DFT results

## CuCrSe2(11-20) slab [R3m], film 5.5 angstroms in thickness
DFT (LDA) results
calculated energy gap: 0.00 eV

## BaPtSb(11-20) slab [P-6m2], film 6.8 angstroms in thickness
DFT-PBE results
electronic density of states near the Fermi level (within about 0.2 eV): 0.939 states/eV per atom

## InBi [P4/nmm], (001) surface, 4.9 Å film
DFT-PBE results
remark: doubtful: it includes the strain energy of another functional's geometry
E_surf: 0.16 J m⁻²

## ordered In0.4Ga0.4Al0.2As(11-20) slab [R3m], film 6.2 angstroms in thickness
SevenNet-0 (machine-learned potential) results
E_surf: 0.46 J m⁻²

## W [Pm-3n]
DFT-PBE results
electronic density of states near the Fermi level (within about 0.2 eV): 0.295 states/eV per atom

## chalcopyrite CuInS2(1 1 0) slab, film 9.9 angstroms in thickness
DFT-PBE results
electron affinity (EA): 4.51 eV
measured: CuInS2 (chalcopyrite, I-42d): electron affinity = 4.04 eV

## 4H-SiC [P63mc], (10-10) surface, 10.7 Å film, hydrogen-capped
BLYP results
electron affinity (EA): 1.99 eV

## chalcopyrite CuInSe2 [I-42d], (110) surface, 8.3 Å film
CHGNet 0.3.0 (machine-learned potential) results
E_surf: 0.18 J m⁻²